{"compound": "4H-SiC", "system": "biaxially strained by -2.4% in the (0001) plane", "method": "LDA", "harmonic mean of the directional hole effective masses [m_0]": 0.770, "energy relative to the unstrained structure [meV per atom]": 24.02, "average in-plane stress (σ_xx + σ_yy)/2 (tensile > 0) [GPa]": -16.41, "measured": "unstrained SiC (4H, P63mc): hole mass 1 m_e (300 K)"}
{"compound": "monoclinic NbW3S7Se", "space_group": "Pm", "method": "PBE+D3(BJ)", "shortest center-to-vertex distance in the W coordination polyhedron [angstrom]": 2.404, "longest W bond length in the first coordination shell [angstrom]": 2.539}